DFT-r2SCAN gives hcp Os (10-12)[1-210] symmetric tilt boundary (remark: this method missed its lab check) an E_GB of 1.31 J m-2 and an excess volume per area, ΔV/A of 0.09 Å.
RPBE predicts that the asymmetric 90° grain boundary (0 0 -1)/(2 -1 0) in D022 Al3Ti (remark: not checked against measurements) has an E_GB of 1.27 J m-2.
RPBE predicts that the (31-42) twin boundary in hcp Ru (remark: the same calculation in r2SCAN missed its lab check) has an E_GB of 1.883 J m-2.
RPBE predicts that the Σ9 (114)[1-10] symmetric tilt grain boundary in fcc Ag (remark: the same calculation in r2SCAN missed its lab check; a lower structure may exist; may depend on the cell's size) has an E_GB of 0.278 J m-2.
DFT-r2SCAN gives the (30-35) twin boundary in WC-type MoP (remark: not checked against measurements) an E_GB of 1.466 J m-2 and an excess volume per area, ΔV/A of 0.17 Å.
RPBE predicts that the Σ51 [1-10](551) symmetrical tilt grain boundary in face-centered cubic rhodium (remark: the same calculation in r2SCAN missed its lab check) has an E_GB of 1.187 J m-2.
RPBE predicts that the (201)[010] symmetric tilt grain boundary in θ-CuAl2 (remark: not checked against measurements; sensitive to the k-points) has an E_GB of 0.201 J m-2.
DFT-PBEsol predicts that the asymmetric 41.0° grain boundary (1 -11 7)/(3 -3 1) (Σ57) in fluorite CoSi2 (remark: not checked against measurements) has an E_GB of 1.11 J m-2.
DFT-PBEsol gives the Σ77 (8-23)[11-2] symmetric tilt grain boundary in diamond-cubic Si (remark: not checked against measurements) an E_GB of 0.676 J m-2.
DFT-r2SCAN gives the asymmetric 35.4° grain boundary (1 -4 1)/(-11 -4 5) (Σ27) in CsCl-type IrAl (remark: not checked against measurements) an E_GB of 1.64 J m-2.
DFT-PBEsol gives the Σ41 (443)[1-10] symmetric tilt grain boundary in bcc Mo (remark: the same calculation in r2SCAN missed its lab check) an E_GB of 2.064 J m-2.
DFT-PBEsol gives the asymmetric 111° grain boundary (1 0 1)/(-5 -3 1) in MnP-type NiSi (remark: not checked against measurements) an E_GB of 1.09 J m-2.